Relaxed structures from a DFT study of a Ge vacancy near the interface of Al2O3 on Ge(001)

They can include metastable forms and reference structures, such as a clean host or a free molecule. Learned potentials proposed many of the starting structures, and made any amorphous part.

A periodic cell (Al104Ge191H8O180, charge -4), relaxed in HSE06:
483
Lattice="11.3521 11.3521 0 -11.3521 11.3521 0 0.9681 0.4424 29.8057" pbc="T T T"
O -2.817 8.763 0.072
O 8.534 8.766 0.073
Ge -6.33 10.563 0.459
Ge 5.024 10.565 0.453
Ge -9.283 13.317 0.529
Ge 2.071 13.318 0.521
Ge -6.959 15.594 0.482
Ge 4.393 15.595 0.479
Ge -3.867 12.777 0.698
Ge 7.487 12.779 0.694
Ge -0.749 4.88 0.755
Ge 1.081 6.557 0.811
Ge -3.875 7.468 0.817
Ge 7.477 7.469 0.818
Ge -0.748 16.234 0.752
Ge 1.082 17.912 0.81
Ge -1.467 9.722 0.862
Ge -1.466 21.076 0.862
Ge 0.316 3.043 1.944
Ge -8.005 11.659 1.912
Ge 3.347 11.66 1.903
Ge -5.372 14.298 1.924
Ge 5.982 14.3 1.921
Ge 0.315 14.393 1.934
Ge 3.081 5.755 1.963
Ge -5.5 8.804 2.006
Ge 5.85 8.807 2.002
Ge 3.083 17.108 1.96
Ge -2.503 5.863 2.104
Ge 0.252 8.489 2.075
Ge -2.503 17.215 2.102
Ge 0.254 19.845 2.074
Ge -2.562 11.424 2.199
Ge 8.791 11.428 2.198
Ge -9.59 10.127 3.245
Ge 1.763 10.128 3.236
Ge -6.875 7.262 3.348
Ge 4.478 7.262 3.344
Ge -1.05 1.556 3.405
Ge -4.011 4.419 3.377
Ge -1.051 12.91 3.398
Ge -4.01 15.771 3.375
Ge 1.772 4.322 3.481
Ge -6.712 12.955 3.506
Ge 4.639 12.955 3.498
Ge 1.77 15.673 3.472
Ge -1.16 7.244 3.625
Ge -4.002 10.017 3.561
Ge 7.352 10.017 3.557
Ge -1.159 18.596 3.621
Ge -2.541 2.984 4.792
Ge -5.409 5.861 4.801
Ge 5.939 5.857 4.799
Ge -8.256 8.69 4.789
Ge 3.089 8.686 4.781
Ge -10.977 11.492 4.809
Ge 0.37 11.486 4.799
Ge -2.543 14.331 4.789
Ge 0.319 5.758 4.885
Ge -5.366 11.494 4.931
Ge 5.99 11.499 4.924
Ge -8.183 14.306 4.925
Ge 3.172 14.311 4.916
Ge 0.324 17.112 4.88
Ge -2.574 8.655 4.992
Ge -2.57 20.011 4.989
Ge -1.122 4.358 6.273
Ge -4.005 7.212 6.328
Ge 1.709 7.243 6.258
Ge -6.828 10.065 6.272
Ge -1.096 10.113 6.275
Ge 4.533 10.056 6.254
Ge -9.597 12.873 6.316
Ge -3.922 12.926 6.29
Ge 1.745 12.88 6.297
Ge 7.434 12.923 6.29
Ge -1.127 15.716 6.261
Ge -6.782 15.781 6.277
Ge 4.562 15.789 6.275
Ge -3.997 18.556 6.317
Ge 1.705 18.599 6.256
Ge -1.087 21.458 6.276
Ge 0.295 2.954 7.705
Ge -2.542 5.779 7.691
Ge 3.128 5.819 7.696
Ge 0.276 8.642 7.687
Ge -5.414 8.66 7.718
Ge 5.944 8.655 7.705
Ge -8.2 11.456 7.744
Ge -2.523 11.498 7.724
Ge 3.153 11.458 7.71
Ge 8.86 11.517 7.72
Ge -5.379 14.333 7.694
Ge 0.291 14.311 7.693
Ge 5.989 14.356 7.685
Ge -2.539 17.129 7.694
Ge 3.147 17.204 7.699
Ge 0.298 20.009 7.697
Ge -3.945 4.385 9.129
Ge 1.738 4.362 9.135
Ge -1.141 7.212 9.124
Ge 4.542 7.23 9.116
Ge 1.71 10.048 9.091
Ge -3.997 10.096 9.143
Ge 7.409 10.066 9.106
Ge -6.765 12.896 9.146
Ge -1.115 12.918 9.138
Ge 4.581 12.901 9.106
Ge -3.947 15.724 9.112
Ge 1.713 15.757 9.104
Ge -1.13 18.565 9.109
Ge 1.712 21.394 9.134
Ge -1.077 1.543 9.167
Ge -6.839 7.28 9.153
Ge 0.291 5.788 10.547
Ge 5.98 5.804 10.498
Ge -5.354 5.859 10.489
Ge -2.591 8.62 10.535
Ge 3.095 8.627 10.517
Ge 8.813 8.634 10.549
Ge 0.327 11.483 10.508
Ge 3.127 14.301 10.522
Ge 8.819 14.318 10.544
Ge -8.172 8.745 10.605
Ge -5.442 11.433 10.647
Ge -10.939 11.544 10.572
Ge 6.026 11.514 10.552
Ge -8.285 14.202 10.589
Ge -2.572 14.295 10.56
Ge 0.314 17.179 10.563
Ge -6.759 15.671 11.839
Ge 4.59 15.756 11.845
Ge -1.124 10.079 11.862
Ge 4.523 10.072 11.867
Ge -1.132 15.715 11.929
Ge -1.042 21.423 11.863
Ge -1.104 4.339 11.977
Ge 1.701 7.234 11.983
Ge 7.363 7.2 11.963
Ge -4.049 7.268 12.025
Ge -3.968 12.9 12.025
Ge 1.719 12.868 11.991
Ge 7.463 12.901 12.031
Ge 1.708 18.665 11.968
Ge -7.189 10.432 12.188
Ge -9.358 12.579 12.223
Ge 3.172 5.707 13.246
Ge -5.608 8.806 13.242
Ge 3.191 17.161 13.249
Ge 0.298 2.789 13.312
Ge -2.561 5.761 13.343
Ge 0.255 8.736 13.348
Ge 5.877 8.666 13.309
Ge 5.974 14.403 13.339
Ge -2.46 11.429 13.375
Ge 3.177 11.431 13.406
Ge 8.97 11.426 13.375
Ge 0.216 14.241 13.393
Ge -5.474 14.308 13.428
Ge -2.546 17.107 13.366
Ge 0.357 20.172 13.433
Ge -6.886 12.537 14.514
Ge 1.778 4.242 14.621
Ge 7.339 10.103 14.633
Ge 1.756 15.706 14.591
Ge -1.162 18.681 14.648
Ge 4.498 7.151 14.711
Ge -1.191 7.297 14.694
Ge -4.088 10.126 14.656
Ge -9.297 10.301 14.659
Ge 4.482 18.611 14.744
Ge 4.679 12.863 14.751
Ge -3.881 15.6 14.827
Ge 1.683 10.094 14.886
Ge 7.495 15.618 14.875
Ge -1.103 12.816 14.988
Ge 10.369 12.767 14.996
Ge 0.426 5.869 15.796
Ge 0.366 17.242 15.843
Ge -4.93 12.036 15.938
Ge 6.288 6.023 15.982
Ge -5.097 6.06 15.961
Ge -2.84 8.583 16.028
Ge 8.553 8.553 16.034
Ge 6.547 11.952 15.995
Ge -8.243 14.014 16.026
Ge 2.994 14.124 16.012
Ge 2.817 8.304 16.135
Ge 2.716 19.754 16.128
Ge -3.061 13.699 16.206
Ge 8.397 13.666 16.16
Ge -10.572 11.586 16.528
Ge 0.616 11.707 16.535
O -3.892 7.213 16.69
O 7.459 7.216 16.693
O 1.518 7.048 16.802
O 1.432 18.379 16.854
H -0.285 5.219 17.005
H -0.353 16.477 16.974
O 1.77 1.832 17.084
O 1.731 13.206 17.052
O -2.26 9.457 17.396
O 9.088 9.459 17.396
H -5.228 11.596 17.365
H 6.095 11.596 17.402
O -7.817 9.073 17.495
O 3.574 9.1 17.459
O 6.177 14.628 17.511
O -5.129 14.653 17.532
O 3.388 14.969 17.543
O 3.414 3.606 17.551
O 5.647 5.921 17.675
O 5.649 17.272 17.672
O 8.734 13.788 17.929
O -2.614 13.795 17.952
O 0.329 10.969 18.065
O 0.368 22.274 18.078
O -4.901 9.139 18.175
O 6.457 9.142 18.184
Al -6.375 15.638 18.186
Al 4.975 15.649 18.181
Al 1.825 3.117 18.517
Al -4.78 7.345 18.514
Al 6.575 7.347 18.519
Al 1.809 14.499 18.55
Al 0.98 6.738 18.561
Al 0.979 18.083 18.602
Al -6.591 9.165 18.672
Al 4.77 9.169 18.677
O 1.711 5.105 18.813
O 1.706 16.439 18.841
Al -4.348 13.829 18.903
Al 7.003 13.82 18.869
O 0.071 3.054 18.952
Al -3.03 9.336 18.984
Al 8.341 9.329 18.993
O 0.065 14.399 18.971
O 1.243 8.302 19.176
O 5.782 12.634 19.228
O -0.607 6.186 19.322
O -5.592 12.677 19.273
O -0.614 17.523 19.338
O 1.262 19.62 19.268
O -3.243 7.547 19.388
Al 0.322 9.753 19.369
O -3.24 18.894 19.391
Al 0.346 21.085 19.387
Al -1.492 13.563 19.502
Al 9.87 13.563 19.482
O -6.301 7.681 19.584
O 5.046 7.681 19.581
O 4.455 4.693 19.796
O -1.305 9.132 19.84
O 4.448 16.038 19.791
O -1.297 20.471 19.842
O -6.901 10.393 19.906
O 4.446 10.392 19.907
Al -0.168 4.552 20.019
Al -0.173 15.9 20.048
O -3.678 10.598 20.056
O 7.686 10.589 20.062
O -3.162 13.113 20.139
O 8.197 13.109 20.117
O -4.427 15.175 20.108
O 6.911 15.159 20.086
O 2.511 2.993 20.184
Al -5.335 11.301 20.197
Al 6.028 11.286 20.196
O 2.511 14.337 20.195
Al 2.745 4.882 20.301
Al -1.585 7.403 20.314
Al 2.751 16.231 20.329
Al -1.585 18.747 20.327
O -1.618 3.717 20.607
O -1.048 12.023 20.556
O 10.312 12.027 20.551
O -1.615 15.062 20.636
O 1.367 10.666 20.68
O 1.374 22.015 20.697
O 2.975 6.52 21.079
Al -8.243 10.465 21.074
Al 3.102 10.464 21.073
O 2.987 17.862 21.103
Al -5.7 15.767 21.163
Al 5.656 15.764 21.156
O 1.067 4.911 21.263
Al 4.526 7.49 21.265
Al -2.784 11.681 21.269
Al 8.583 11.684 21.259
Al -3.182 14.556 21.344
Al 8.172 14.553 21.319
O 1.071 16.263 21.283
Al 4.536 18.845 21.267
Al 0.294 11.769 21.638
Al 11.652 11.772 21.636
O 5.628 6.117 21.698
O -0.186 7.326 21.713
O 5.639 17.466 21.686
O -0.195 18.667 21.726
O -2.588 6.977 21.823
O -2.596 18.327 21.832
Al 2.723 2.395 21.853
Al 1.395 6.547 21.904
Al 2.717 13.74 21.863
Al 1.397 17.91 21.912
O -7.836 8.979 22
O 3.511 8.978 21.999
O -5.144 11.469 21.985
O 6.201 11.47 21.98
O -7.918 12 22.009
O 3.427 11.996 22.011
O -5.12 8.476 22.139
O 6.231 8.478 22.139
O -6.816 14.681 22.063
O 4.529 14.685 22.059
O 0.978 1.882 22.306
Al -4.287 6.933 22.298
Al 7.057 6.931 22.309
O 0.972 13.231 22.31
O -2.744 13.103 22.436
O 8.609 13.107 22.421
O 7.282 15.637 22.433
O -4.068 15.644 22.453
O -2.855 10.366 22.645
O 8.498 10.372 22.644
Al -1.32 7.097 23.047
Al -4.602 9.882 23.064
Al 6.753 9.884 23.063
O -0.077 10.884 23.147
O 11.273 10.89 23.146
Al -6.471 11.937 23.06
Al 4.878 11.934 23.058
Al -1.329 18.446 23.057
O 2.561 3.243 23.493
O 2.56 14.59 23.498
O 1.71 6.65 23.569
O 1.703 18.014 23.578
Al -7.501 9.062 23.756
Al 3.852 9.062 23.755
Al -7.071 14.821 23.809
Al 4.281 14.822 23.806
Al -1.611 10.265 23.937
Al 9.741 10.267 23.936
O -6.256 10.373 23.883
O 5.095 10.372 23.881
Al 0.878 2.681 24.018
O -3.984 6.456 23.988
Al 0.874 14.033 24.025
O -3.99 17.811 24
Al -2.546 13.217 24.133
Al 8.808 13.219 24.119
Al 7.108 15.942 24.143
O -0.988 5.791 24.24
O -1.351 8.466 24.157
Al -4.247 15.943 24.16
O -1.355 19.821 24.161
O -6.538 13.184 24.295
O 4.814 13.184 24.29
O -0.994 17.142 24.251
O -1.084 2.876 24.356
O 4.406 7.598 24.411
O -1.086 14.228 24.367
O 4.408 18.95 24.409
O 5.282 16.125 24.548
O -8.775 10.017 24.632
O 2.577 10.016 24.632
Al 1.037 10.91 24.554
O -4.002 14.099 24.618
O 7.351 14.099 24.605
O -6.073 16.124 24.556
Al 1.037 22.264 24.552
Al 0.755 5.916 24.718
Al 0.75 17.27 24.724
O -4.214 9.147 24.822
O 7.137 9.151 24.823
O -2.332 11.622 24.929
O 9.019 11.627 24.924
O 1.302 1.233 25.041
O 1.299 12.584 25.045
O 0.832 4.223 25.167
O 0.832 15.577 25.169
Al -1.424 4.362 25.358
Al 4.896 6.345 25.449
Al -3.728 7.502 25.371
Al 7.621 7.508 25.378
Al -1.428 15.715 25.368
Al 4.898 17.696 25.445
O -0.143 10.066 25.575
O -0.143 21.421 25.575
O -3.194 4.692 25.689
O -3.198 16.045 25.704
Al -0.646 8.262 25.92
Al -0.647 19.618 25.923
Al -6.183 12.834 26.035
Al 5.167 12.836 26.031
O 0.666 6.992 26.123
O 6.571 11.75 26.148
O 0.662 18.345 26.13
Al -4.942 9.999 26.247
Al 6.41 10.002 26.248
O -4.78 11.747 26.151
Al 7.3 14.572 26.343
O -2.319 7.66 26.398
Al -8.108 10.153 26.351
Al 3.245 10.153 26.351
O -7.64 11.944 26.441
O 3.712 11.943 26.438
Al -4.052 14.569 26.356
O -2.321 19.016 26.403
O -5.02 6.904 26.477
O 6.329 6.909 26.482
O 2.745 3.103 26.65
O 3.766 5.883 26.735
Al -2.953 11.702 26.674
Al 8.398 11.707 26.67
Al -9.242 12.796 26.735
Al 2.111 12.795 26.739
O 2.745 14.454 26.651
O 3.767 17.235 26.73
O -5.711 14.328 26.828
O 5.641 14.333 26.817
Al 0.896 3.829 26.943
O -6.477 9.621 26.948
O 4.876 9.622 26.95
Al 0.896 15.18 26.946
O -0.917 4.022 27.023
O 2.759 8.513 26.959
O -2.882 13.489 27.007
O 8.468 13.494 27.003
O -0.916 15.373 27.03
O 2.758 19.866 26.958
O -9.661 10.977 27.213
O 1.692 10.975 27.213
Al 2.139 6.84 27.261
O -3.437 9.989 27.293
O 7.914 9.994 27.294
Al 2.139 18.193 27.261
Al -0.088 10.569 27.416
Al -0.089 21.926 27.415
O 0.583 2.163 27.489
O -1.361 11.742 27.523
O 9.99 11.747 27.52
O 0.584 13.514 27.492
Al 3.442 4.351 27.612
O -0.649 8.909 27.641
Al 3.443 15.704 27.608
O -0.651 20.267 27.642
O 1.754 5.092 27.842
Al -1.22 13.613 27.771
Al 10.131 13.616 27.766
O 1.756 16.445 27.842
Al -2.382 8.691 27.925
Al 8.969 8.696 27.928
Al -4.966 6.845 28.28
Al 6.385 6.846 28.285
Al 3.869 8.625 28.427
Al 3.871 19.978 28.425
O -3.362 7.496 28.893
O 7.989 7.5 28.895
H -5.793 10.509 28.91
H 5.561 10.51 28.905
O -5.105 16.57 28.896
O 6.248 16.569 28.893
O 2.532 7.331 28.967
Al -9.227 11.055 28.981
Al 2.126 11.053 28.981
O -8.756 12.723 29.005
O 2.599 12.721 28.998
O 2.535 18.683 28.966
O -6.119 7.804 29.062
O 5.232 7.805 29.067
H -0.353 5.036 29.185
H -0.354 16.392 29.182
O 0.411 10.796 29.285
O 0.409 22.151 29.285
O 3.95 3.781 29.363
O -8.068 9.933 29.437
O 3.284 9.933 29.44
O 9.638 13.918 29.448
O 3.952 15.134 29.357
O -1.714 13.914 29.452
O -4.047 12.101 29.723
O 7.308 12.103 29.718
